Calculated properties

ThZr(CN2)N2 [Pm] | r2SCAN | formation energy: -1.27 eV per atom
PtBiSb [P213] | r2SCAN | net magnetic moment: 0.00 μB per atom
Cs₂BiCuBr₆ [Cm] | r2SCAN | theoretical band gap: 1.66 eV
Y₂SiI [R-3m] | r2SCAN | density: 4.82 g/cm³ | energy above competing phases: 59 meV/atom | cohesive energy: 4.60 eV/atom | states at Fermi level: 0.47 per eV per atom
Pt₅TlSb [P4/mmm] | PBEsol with the coupling to phonons | Sommerfeld coefficient γ: 3.47 mJ/(mol K²)
Rb4(TeO3)Te [P3m1] | HSE06 | theoretical band gap: 3.50 eV
AcRu₂In₂B [P4/mmm] | PBEsol | net magnetic moment: 0.00 μB per atom
HfTeSe [P3m1] | r2SCAN+D4 | volume: 28.6 Å³ per atom
ClO₃F [R3m] | r2SCAN+rVV10 | density: 2.16 g/cm³ | energy above competing phases: 77 meV/atom | cohesive energy: 2.34 eV/atom [measured: ClO3F (tetragonal): density = 2.18 g/cm³ (at liquid air temperature, X-ray diffraction)]
CaWO₄ [I4₁/amd] | r2SCAN+rVV10 | formation energy: -2.84 eV per atom [measured: CaWO4 (I41/a): formation enthalpy = -2.8 eV/atom (298 K)]
AcSbO [P4/nmm] | r2SCAN+rVV10 | width of the hyperbolic range of photon energy: 2.22 eV | chroma C*: 18 | lightness L*: 78 | redness a*: 7 | yellowness b*: 16 | least plasma energy over polarisations: 0.69 eV
Rb₂SiH₆ [Fm-3m] | r2SCAN+rVV10 | change of the mean refractive index with pressure: 21.55 10⁻³ per GPa | largest stress-optic coefficient: 7.32 per TPa | largest acousto-optic figure of merit for longitudinal sound: 8.10 10⁻¹⁵ s³/kg | largest Brillouin figure n⁷p²/ρv: 176.1 10⁻⁹ m² s/kg
PbTiS₃ [P2₁/c] | r2SCAN | theoretical least direct gap: 0.88 eV
RbSeH [P4/nmm] | r2SCAN+rVV10 | net magnetic moment: 0.00 μB per atom
B₈S₁₅ [Cm] | HSE06 | theoretical least direct gap: 3.41 eV
KNaTeS₂ [Cmc2₁] | r2SCAN+rVV10 | lowest optical vibration at Γ: 65 cm⁻¹ | highest vibration at Γ, with the longitudinal shift: 340 cm⁻¹ | mean frequency of the polar vibrations: 117 cm⁻¹
YSeS [P4/nmm], wavelength: 633, thickness: 10 | PBEsol, for the best-conducting or the mean polarisation | energy of the lowest plasmon for the best-conducting or the mean polarisation: 2.41 eV
HgCdSiSe₄ [I-4] | r2SCAN+rVV10 | formation energy: -0.50 eV per atom
PtUO₄ [C2/m], temperature: 600, doping: 20 | r2SCAN | conductivity mass with 10²⁰ electrons per cm³ at 600 K: 11.63 mₑ | complexity factor with 10²⁰ electrons per cm³ at 600 K: 0.5 | peak power factor with electrons at 600 K for 10 fs along the best axis: 31.9 μW/(cm K²) | conductivity mass with 10²⁰ holes per cm³ at 600 K: 1.75 mₑ | complexity factor with 10²⁰ holes per cm³ at 600 K: 3.3 | peak power factor with holes at 600 K for 10 fs along the best axis: 89.6 μW/(cm K²)
ThZr₃Se₆ [C2/m] | r2SCAN+rVV10, from the Fermi surface | mean plasma frequency: 3.39 eV
double perovskite Ca₂TiSiO₆ | r2SCAN+rVV10 | theoretical band gap: 2.90 eV
ordered GeTe₀.₅Se₀.₅ [P6₃mc] | an independent-particle absorption spectrum (r2SCAN, shifted to G0W0's gap) | absorption coefficient at 1064 nm: 8.94 per μm | birefringence at 1064 nm: 1.506 | refractive index at 1064 nm: 5.01 | theoretical height of the onset of absorption above the band gap: 0.58 eV
Ga₂GeSe₂ [P3m1] | r2SCAN+rVV10 | net magnetic moment: 0.00 μB per atom
La₃AgGeSe₇ [P6₃] | r2SCAN | theoretical band gap: 1.76 eV
ScSiO₂(PO₄) [P1] | r2SCAN | electronic permittivity: 2.54 | lowest optical vibration at Γ: 74 cm⁻¹ | highest vibration at Γ, with the longitudinal shift: 1247 cm⁻¹
Sc₃ZrC₃ [Amm2] | r2SCAN+rVV10 | spin polarisation of the current, negative for the minority spin: 24 % | root-mean-square Fermi velocity: 3.48 10⁵ m/s | lowest plasma frequency of any direction: 1.36 eV | resistivity times mean free path: 44.0 10⁻¹⁶ Ω m² | resistivity times mean free path, along the best axis: 35.2 10⁻¹⁶ Ω m² | resistivity times mean free path, along the worst axis: 70.9 10⁻¹⁶ Ω m²
SnBrCl [Pnma] | r2SCAN+rVV10 | formation energy: -1.01 eV per atom
LiZrPtTl [F-43m] | HSE06 | theoretical band gap: 1.31 eV
Na₄ZnPCl₃ [P6₃/mmc] | r2SCAN+rVV10 with independent particles and HSE06's gap, at long wavelengths | long-wave birefringence by independent particles: 0.281 | long-wave refractive index by independent particles: 1.98
Bi2CdSnO6 [Pc] | r2SCAN with spin-orbit coupling | spin splitting at the valence edge in r2SCAN: 4 meV | Rashba coefficient of the valence edge in r2SCAN: 0.05 eV Å | spin splitting at the conduction edge in r2SCAN: 245 meV | valley splitting of the valence edge in r2SCAN: 0.000 meV
CsNaHfSe₃ [Cmcm] | r2SCAN+rVV10 | volume: 31.8 Å³ per atom
ScGaAl₂ [P4/mmm] | PBE | formation energy: -0.47 eV per atom